At the LDA + Kubo-Greenwood on PBEsol geometries level, a random distribution of Co on the Al sublattice of cobalt aluminide (#221) (6% Al-site defects, equivalent to 2.8 in every 100 lattice sites, spins initialized ferromagnetically, lattice vibrations neglected, direction-averaged) (remark: the extrapolation to zero broadening is over 20% unsure) shows a residual resistivity ρ_↑ of the spin channel parallel to the initial magnetic moments of 100 micro-ohm cm and a single-spin-channel residual resistivity ρ_0 (spin antiparallel to the initial magnetisation) of 300 micro-ohm cm.